Q: What does HSE06 give for Pt on Al's site in wurtzite AlN (space group P63mc) (charge -1, spin 1, about Cs symmetry, nucleus: Pt with 4 N at 2.11 to 2.17 Å, part of the defect and with the most spin) (remark: transition-metal guests' couplings missed their lab check; much of the isotropic part may be the PAW potential's error; the orbital term is left out, and may be large)?
A: The principal ¹⁹⁵Pt hyperfine value (smallest in size) is -542 MHz, the principal ¹⁹⁵Pt hyperfine value (middle in size) is -619 MHz, the principal ¹⁹⁵Pt hyperfine value (largest in size) is -846 MHz and the core-polarization part of the isotropic ¹⁹⁵Pt hyperfine coupling is -980 MHz.

Task: estimate the HSE06 result for a Pt atom occupying a Si lattice site in 4H-silicon carbide (space group P63mc, No. 186) (4H polytype, charge 0, spin 1, on the hexagonal site of Si, about Cs symmetry, nucleus: Pt with 4 C at 2.03 to 2.09 Å, part of the defect and with the most spin) (remark: transition-metal guests' couplings missed their lab check; the ground state is unsure; much of the isotropic part may be the PAW potential's error; the orbital term is left out, and may be large).
Answer: principal ¹⁹⁵Pt hyperfine value (smallest in size) -352 MHz, principal ¹⁹⁵Pt hyperfine value (middle in size) -467 MHz, principal ¹⁹⁵Pt hyperfine value (largest in size) -845 MHz and core-polarization part of the isotropic ¹⁹⁵Pt hyperfine coupling -420 MHz